First-principles data

When an isolated system of one neutral silicon atom and one neutral arsenic atom (classical trajectories on the repulsive branch of the lowest potential curve found, at the stated c.m. energy) is calculated with scalar-relativistic Hartree-Fock (remark: not checked against measurements), the momentum-transport cross section for collisions at 100 eV is 3.36 Å², the momentum-transport cross section for collisions at 300 eV is 1.91 Å², the momentum-transport cross section for collisions at 1000 eV is 0.969 Å² and the momentum-transport cross section for collisions at 3000 eV is 0.448 Å².
We ran scalar-relativistic r2SCAN on an isolated system of one neutral aluminum atom and one neutral cadmium atom (classical trajectories on the repulsive branch of the lowest potential curve found, at the stated c.m. energy) (remark: not checked against measurements) and found that its momentum-transport cross section for collisions at 100 eV is 3.72 Å², its momentum-transport cross section for collisions at 300 eV is 2.28 Å², its momentum-transport cross section for collisions at 1000 eV is 1.14 Å² and its momentum-transport cross section for collisions at 3000 eV is 0.543 Å².
We ran scalar-relativistic r2SCAN on an isolated pair of neutral Se and Te atoms (lowest electronic state found, classical scattering by the repulsive part of the potential, by centre-of-mass energy) (remark: not checked against measurements) and found that its momentum-transport cross section for collisions at 100 eV is 5.03 Å², its momentum-transport cross section for collisions at 300 eV is 3.15 Å², its momentum-transport cross section for collisions at 1000 eV is 1.75 Å² and its momentum-transport cross section for collisions at 3000 eV is 0.914 Å².
We ran scalar-relativistic r2SCAN on an isolated pair of neutral He and Sc atoms (lowest electronic state found, classical scattering by the repulsive part of the potential, by centre-of-mass energy) (remark: not checked against measurements) and found that its momentum-transport cross section for collisions at 100 eV is 1.28 Å², its momentum-transport cross section for collisions at 300 eV is 0.579 Å², its momentum-transport cross section for collisions at 1000 eV is 0.211 Å² and its momentum-transport cross section for collisions at 3000 eV is 0.0647 Å².
When an isolated system of one neutral xenon atom and one neutral mercury atom (classical trajectories on the repulsive branch of the lowest potential curve found, at the stated c.m. energy) is calculated with scalar-relativistic LDA (remark: not checked against measurements), the momentum-transport cross section for collisions at 100 eV is 6.05 Å², the momentum-transport cross section for collisions at 300 eV is 3.96 Å², the momentum-transport cross section for collisions at 1000 eV is 2.32 Å² and the momentum-transport cross section for collisions at 3000 eV is 1.29 Å².
When an isolated system of one neutral scandium atom and one neutral lutetium atom (classical trajectories on the repulsive branch of the lowest potential curve found, at the stated c.m. energy) is calculated with scalar-relativistic PBE0 (remark: not checked against measurements), the momentum-transport cross section for collisions at 100 eV is 4.13 Å², the momentum-transport cross section for collisions at 300 eV is 2.58 Å², the momentum-transport cross section for collisions at 1000 eV is 1.43 Å² and the momentum-transport cross section for collisions at 3000 eV is 0.754 Å².
When an isolated system of one neutral cobalt atom and one neutral ruthenium atom (classical trajectories on the repulsive branch of the lowest potential curve found, at the stated c.m. energy) is calculated with scalar-relativistic MP2 (remark: not checked against measurements; less sure, as one determinant describes the pair poorly; far from CCSD(T), as second order isn't enough), the momentum-transport cross section for collisions at 100 eV is 3.62 Å², the momentum-transport cross section for collisions at 300 eV is 2.38 Å², the momentum-transport cross section for collisions at 1000 eV is 1.37 Å² and the momentum-transport cross section for collisions at 3000 eV is 0.742 Å².
We ran scalar-relativistic ωB97M-V on an isolated system of one neutral copper atom and one neutral barium atom (classical trajectories on the repulsive branch of the lowest potential curve found, at the stated c.m. energy) (remark: not checked against measurements) and found that its momentum-transport cross section for collisions at 100 eV is 4.38 Å², its momentum-transport cross section for collisions at 300 eV is 2.80 Å², its momentum-transport cross section for collisions at 1000 eV is 1.60 Å² and its momentum-transport cross section for collisions at 3000 eV is 0.846 Å².
We ran scalar-relativistic r2SCAN on an isolated pair of neutral Al and Sn atoms (lowest electronic state found, classical scattering by the repulsive part of the potential, by centre-of-mass energy) (remark: not checked against measurements) and found that its momentum-transport cross section for collisions at 100 eV is 3.83 Å², its momentum-transport cross section for collisions at 300 eV is 2.32 Å² and its momentum-transport cross section for collisions at 1000 eV is 1.18 Å².
When an isolated system of one neutral hydrogen atom and one neutral antimony atom (classical trajectories on the repulsive branch of the lowest potential curve found, at the stated c.m. energy) is calculated with scalar-relativistic LDA (remark: not checked against measurements), the momentum-transport cross section for collisions at 100 eV is 1.17 Å², the momentum-transport cross section for collisions at 300 eV is 0.549 Å², the momentum-transport cross section for collisions at 1000 eV is 0.203 Å² and the momentum-transport cross section for collisions at 3000 eV is 0.0654 Å².
When an isolated system of one neutral xenon atom and one neutral lutetium atom (classical trajectories on the repulsive branch of the lowest potential curve found, at the stated c.m. energy) is calculated with scalar-relativistic LDA (remark: not checked against measurements), the momentum-transport cross section for collisions at 100 eV is 5.90 Å², the momentum-transport cross section for collisions at 300 eV is 3.69 Å², the momentum-transport cross section for collisions at 1000 eV is 2.07 Å² and the momentum-transport cross section for collisions at 3000 eV is 1.17 Å².
We ran scalar-relativistic ωB97M-V on an isolated system of one neutral fluorine atom and one neutral yttrium atom (classical trajectories on the repulsive branch of the lowest potential curve found, at the stated c.m. energy) (remark: not checked against measurements) and found that its momentum-transport cross section for collisions at 100 eV is 2.74 Å², its momentum-transport cross section for collisions at 300 eV is 1.67 Å², its momentum-transport cross section for collisions at 1000 eV is 0.835 Å² and its momentum-transport cross section for collisions at 3000 eV is 0.375 Å².
We ran scalar-relativistic LDA on an isolated pair of neutral Fe and Ag atoms (lowest electronic state found, classical scattering by the repulsive part of the potential, by centre-of-mass energy) (remark: not checked against measurements) and found that its momentum-transport cross section for collisions at 100 eV is 4.01 Å², its momentum-transport cross section for collisions at 300 eV is 2.50 Å², its momentum-transport cross section for collisions at 1000 eV is 1.39 Å² and its momentum-transport cross section for collisions at 3000 eV is 0.753 Å².
When an isolated system of one neutral potassium atom and one neutral selenium atom (classical trajectories on the repulsive branch of the lowest potential curve found, at the stated c.m. energy) is calculated with scalar-relativistic MP2 (remark: not checked against measurements), the momentum-transport cross section for collisions at 100 eV is 4.02 Å², the momentum-transport cross section for collisions at 300 eV is 2.36 Å² and the momentum-transport cross section for collisions at 1000 eV is 1.14 Å².
We ran scalar-relativistic ωB97M-V on an isolated pair of neutral F and Bi atoms (lowest electronic state found, classical scattering by the repulsive part of the potential, by centre-of-mass energy) (remark: not checked against measurements) and found that its momentum-transport cross section for collisions at 100 eV is 3.56 Å², its momentum-transport cross section for collisions at 300 eV is 2.18 Å², its momentum-transport cross section for collisions at 1000 eV is 1.11 Å² and its momentum-transport cross section for collisions at 3000 eV is 0.542 Å².
When an isolated system of one neutral germanium atom and one neutral lutetium atom (classical trajectories on the repulsive branch of the lowest potential curve found, at the stated c.m. energy) is calculated with scalar-relativistic r2SCAN (remark: not checked against measurements), the momentum-transport cross section for collisions at 100 eV is 4.53 Å², the momentum-transport cross section for collisions at 300 eV is 2.89 Å², the momentum-transport cross section for collisions at 1000 eV is 1.64 Å² and the momentum-transport cross section for collisions at 3000 eV is 0.921 Å².
When an isolated system of one neutral rhodium atom and one neutral tantalum atom (classical trajectories on the repulsive branch of the lowest potential curve found, at the stated c.m. energy) is calculated with scalar-relativistic MP2 (remark: not checked against measurements; less sure, as one determinant describes the pair poorly; far from CCSD(T), as second order isn't enough), the momentum-transport cross section for collisions at 100 eV is 4.64 Å², the momentum-transport cross section for collisions at 300 eV is 3.19 Å², the momentum-transport cross section for collisions at 1000 eV is 1.92 Å² and the momentum-transport cross section for collisions at 3000 eV is 1.09 Å².
We ran scalar-relativistic r2SCAN on an isolated pair of neutral Mn and Te atoms (lowest electronic state found, classical scattering by the repulsive part of the potential, by centre-of-mass energy) (remark: not checked against measurements) and found that its momentum-transport cross section for collisions at 100 eV is 4.57 Å², its momentum-transport cross section for collisions at 300 eV is 2.84 Å², its momentum-transport cross section for collisions at 1000 eV is 1.49 Å² and its momentum-transport cross section for collisions at 3000 eV is 0.782 Å².
We ran scalar-relativistic LDA on an isolated pair of neutral Cl and Ar atoms (lowest electronic state found, classical scattering by the repulsive part of the potential, by centre-of-mass energy) (remark: not checked against measurements) and found that its momentum-transport cross section for collisions at 100 eV is 3.38 Å², its momentum-transport cross section for collisions at 300 eV is 1.97 Å², its momentum-transport cross section for collisions at 1000 eV is 0.854 Å² and its momentum-transport cross section for collisions at 3000 eV is 0.368 Å².
When an isolated system of one neutral neon atom and one neutral aluminum atom (classical trajectories on the repulsive branch of the lowest potential curve found, at the stated c.m. energy) is calculated with scalar-relativistic MP2 (remark: not checked against measurements), the momentum-transport cross section for collisions at 100 eV is 2.22 Å², the momentum-transport cross section for collisions at 300 eV is 1.23 Å², the momentum-transport cross section for collisions at 1000 eV is 0.492 Å² and the momentum-transport cross section for collisions at 3000 eV is 0.196 Å².
When an isolated pair of neutral P and Pt atoms (lowest electronic state found, classical scattering by the repulsive part of the potential, by centre-of-mass energy) is calculated with scalar-relativistic Hartree-Fock (remark: not checked against measurements), the momentum-transport cross section for collisions at 100 eV is 3.98 Å², the momentum-transport cross section for collisions at 300 eV is 2.54 Å², the momentum-transport cross section for collisions at 1000 eV is 1.35 Å² and the momentum-transport cross section for collisions at 3000 eV is 0.689 Å².
When an isolated system of one neutral lithium atom and one neutral yttrium atom (classical trajectories on the repulsive branch of the lowest potential curve found, at the stated c.m. energy) is calculated with scalar-relativistic Hartree-Fock (remark: not checked against measurements), the momentum-transport cross section for collisions at 100 eV is 2.14 Å², the momentum-transport cross section for collisions at 300 eV is 1.05 Å², the momentum-transport cross section for collisions at 1000 eV is 0.431 Å² and the momentum-transport cross section for collisions at 3000 eV is 0.156 Å².
When an isolated system of one neutral beryllium atom and one neutral chlorine atom (classical trajectories on the repulsive branch of the lowest potential curve found, at the stated c.m. energy) is calculated with scalar-relativistic MP2 (remark: not checked against measurements), the momentum-transport cross section for collisions at 100 eV is 1.81 Å², the momentum-transport cross section for collisions at 300 eV is 0.839 Å², the momentum-transport cross section for collisions at 1000 eV is 0.326 Å² and the momentum-transport cross section for collisions at 3000 eV is 0.111 Å².
When an isolated system of one neutral zirconium atom and one neutral antimony atom (classical trajectories on the repulsive branch of the lowest potential curve found, at the stated c.m. energy) is calculated with scalar-relativistic CCSD(T) (remark: not checked against measurements; less sure, as one determinant describes the pair poorly), the momentum-transport cross section for collisions at 100 eV is 5.52 Å², the momentum-transport cross section for collisions at 300 eV is 3.42 Å², the momentum-transport cross section for collisions at 1000 eV is 1.88 Å² and the momentum-transport cross section for collisions at 3000 eV is 1.01 Å².